Simulation summary

Au5Ag (Cmmm), Cu substituting for Ag, 1 in 6 by MACE-MPA-0 (machine-learned potential) -> substitution energy 0.16 eV
Ba2SrAu (P4/mmm), Ca substituting for Ba, 1 in 16 by DFT-PBEsol -> substitution energy 0.05 eV
Ga3CuAs2Te2 (No. 115), sulfur at the arsenic position (SAs), substituted fraction x = 1/8 by PET-OMat-S+D3(BJ) (machine-learned potential) -> substitution energy -0.09 eV
Cr23C6 (No. 225), tungsten at the chromium position (WCr) (12-fold site), substituted fraction x = 1/23 by MACE-MPA-0 (machine-learned potential) -> substitution energy 1.09 eV
La9Al3N2 (P-3m1), Ga substituting for Al (site 2 of 2), 1 in 6 by MACE-MPA-0 (machine-learned potential) -> substitution energy -0.32 eV
Zn2Ni4Y2La (No. 12), scandium at the yttrium position (ScY), substituted fraction x = 1/8 by MACE-MPA-0 (machine-learned potential) -> substitution energy 0.08 eV
Al6InSb7 (No. 160), mercury at the indium position (HgIn), substituted fraction x = 1/4 by DFT-r2SCAN -> substitution energy 0.90 eV
Cd3SSe2 (Cc), P substituting for S, 1 in 6 by r2SCAN+D3(BJ) (remark: doubtful: it includes the strain energy of another functional's geometry) -> substitution energy 2.65 eV
In3Se4 (No. 166), nickel at the indium position (NiIn) (3-fold site), substituted fraction x = 1/12 by r2SCAN+rVV10 (remark: doubtful) -> substitution energy 1.09 eV
MoW3Ta3 (No. 160), rhenium at the molybdenum position (ReMo), substituted fraction x = 1/4 by TM (remark: doubtful: it includes the strain energy of another functional's geometry) -> substitution energy -0.41 eV
LiNbO3-type SnZnO3 (No. 161), bismuth at the zinc position (BiZn), substituted fraction x = 1/8 by r2SCAN+rVV10 -> substitution energy 3.23 eV
InSc5YN7 (No. 8), sulfur at the nitrogen position (SN) (site 3 of 7), substituted fraction x = 1/28 by DFT-HSE06 -> substitution energy 0.93 eV
Ti3Se4 (No. 176), aluminum at the titanium position (AlTi), substituted fraction x = 1/12 by vdW-DF2 (remark: doubtful: it includes the strain energy of another functional's geometry) -> substitution energy 1.51 eV
MgSe (No. 136), bismuth at the selenium position (BiSe), substituted fraction x = 1/16 by PET-OMat-S (machine-learned potential) -> substitution energy 3.51 eV
Ru2TaTi (No. 65), manganese at the ruthenium position (MnRu) (site 1 of 2), substituted fraction x = 1/12 by DFT-PBEsol -> substitution energy 0.14 eV
RaNa2As2 (No. 139), silicon at the arsenic position (SiAs), substituted fraction x = 1/18 by TM (remark: doubtful: it includes the strain energy of another functional's geometry) -> substitution energy 1.56 eV